Formula & Symmetry & Case & Functional & Remark & Substitution energy E$_{sub}$ [eV] \\
\hline
Au-Ga-Bi compound Au$_{9}$Ga$_{2}$Bi & #191 & Zn$_\text{Ga}$ defect, 1/6 substitution & r2SCAN & - & -0.13 \\
SrCo$_{3}$Ge$_{2}$ (strontium cobalt germanide) & #191 & As$_\text{Ge}$ defect, 1/12 substitution & r²SCAN-L & doubtful: it includes the strain energy of another functional's geometry & -0.42 \\
ordered PuAs$_{0.75}$P$_{0.25}$ & #221 & Zn$_\text{P}$ defect, 1/4 substitution & optPBE-vdW & - & 2.81 \\
Au-In compound Au$_{6}$In & #123 & Cd$_\text{In}$ defect, 1/4 substitution & MS0 & doubtful: it includes the strain energy of another functional's geometry & 0.03 \\
Ta-W-Mo compound TaW$_{6}$Mo & #123 & Zr$_\text{Ta}$ defect, 1/4 substitution & r2SCAN & - & 0.72 \\
In$_{3}$S$_{6}$Sb & #11 & Hf$_\text{Sb}$ defect, 1/4 substitution & PBEsol & - & -2.83 \\
Ir-Co compound Ir$_{3}$Co & #187 & Ru$_\text{Co}$ defect, 1/9 substitution & LDA & doubtful: it includes the strain energy of another functional's geometry & -0.01 \\
2H-BaNiO3 & #194 & Pd_{Ni}, 1 in 6 & PBEsol & - & 1.37 \\
Mg3WPt12 & P4/mmm & Sn substituting for Mg (site 1 of 2), 1 in 6 & LDA & doubtful: it includes the strain energy of another functional's geometry & 0.56 \\
Ag$_{2}$S$_{4}$SiZn & #31 & Ge$_\text{Si}$ defect, 1/4 substitution & PET-OMat-S (machine-learned potential) & - & 0.91 \\
Ba4Nb2O9 & P63/m & Cs substituting for Ba (site 3 of 3), 1 in 8 & HSE06 & - & 4.68 \\
ScAl2B3N6 & Cm & Sn substituting for Al (site 2 of 2), 1 in 6 & GAM & doubtful: it includes the strain energy of another functional's geometry & 4.99 \\
In5AlP3As3 & P1 & Sb substituting for P (site 3 of 3), 1 in 6 & r2SCAN & - & 0.76 \\
Ba2ZnBi2 & C2/c & Sn substituting for Bi, 1 in 12 & r2SCAN & doubtful & 1.02 \\
Mg-Mn-Au compound MgMnAu$_{2}$ & #123 & Re$_\text{Mn}$ defect, 1/8 substitution & GAM & doubtful: it includes the strain energy of another functional's geometry & 3.52 \\
Ba-Ir-Ni-Zn compound BaIrNiZn & #160 & Mg$_\text{Zn}$ defect, 1/8 substitution & LDA & doubtful: it includes the strain energy of another functional's geometry & 0.45 \\
CaSnF$_{6}$ (calcium tin fluoride) & #225 & In$_\text{Sn}$ defect, 1/4 substitution & BEEF-vdW & doubtful: it includes the strain energy of another functional's geometry & 3.56 \\
In$_{2}$MnO$_{8}$Te & #65 & Cd$_\text{In}$ defect, 1/4 substitution & PBEsol & - & 2.38 \\
hexagonal Si$_{2}$Y & - & Cu$_\text{Si}$ defect, 1/16 substitution & PET-OMAD-S (machine-learned potential) & - & -1.22 \\
NOP & #145 & Si$_\text{P}$ defect, 1/18 substitution & HSE06 & - & 0.16 \\
Mn2CoAl & F-43m & Si substituting for Co, 1 in 8 & r2SCAN & doubtful & 0.98 \\
Y-Cu-Al compound YCu$_{4}$Al$_{2}$ & #139 & Ni$_\text{Cu}$ defect, 1/16 substitution & optB88-vdW & doubtful: it includes the strain energy of another functional's geometry & -0.37 \\
ZrS & P4/nmm & Na substituting for Zr, 1 in 16 & r2SCAN & - & 0.08 \\
As$_{4}$GaIn$_{7}$Sb$_{4}$ & #6 & Se$_\text{As}$ defect (site 4 of 4), 1/8 substitution & PET-OMat-S (machine-learned potential) & - & -0.52 \\